Simulation summary

PW91 predicts that orthorhombic ordered PtGe₀.₅Si₀.₅ (space group Pmc2₁) (-1.5% (001) biaxial strain) has a calculated band gap E_g of 0.00 eV. PET-OMat-S (machine-learned potential) gives tetragonal LaRh₂InBi (space group I4mm) an atomic volume of 23.6 Å^3/atom. GGA-PBE gives rhombohedral ordered Mg₀.₇₅Zn₀.₂₅Se (space group R-3m) a hole effective mass m_h* harmonically averaged over directions of 0.566 m_0. GGA-PBEsol predicts that orthorhombic TiVO₄ (space group Pnc2) has an atomic volume of 9.9 Å^3/atom.